Calculated properties

Formula; Symmetry; System; Theory; Remark; Ni 2p core-level binding energy shift relative to interstitial Ni in charge state 0 [eV]; Ni 2p initial-state CLS vs. Ni_i (q = 0) [eV]; Core-hole screening contribution to the Ni 2p binding-energy shift with respect to the nickel interstitial with charge 0 [eV]
diamond cubic Si; Fd-3m; C on Si's site next to interstitial Ni, charge 0, atom: Ni with 7 Si at 2.26 to 2.92 Å, part of the defect; r2SCAN ΔSCF; "such values missed their lab check, which had only other elements; one k-point can split like atoms by about 0.3 eV"; 0.14; 0.20; -0.06